| formula | case | method | remark | energy barrier for permeation from the gas phase to the highest saddle point on the most favourable path through the glass [eV] |
|---|---|---|---|---|
| La2Si2O7 (amorphous) | one N2 molecule, at one cell's bottleneck, in a ring of 2 La, 3 Si and 5 O atoms, centred 0.7 Å from the nearest atom of the undisturbed glass, closest contact N to O 2.47 Å | rev-vdW-DF2 on r²SCAN+rVV10 geometries | not checked against measurements; a learned potential made the glass; bonds of the glass change | 2.49 |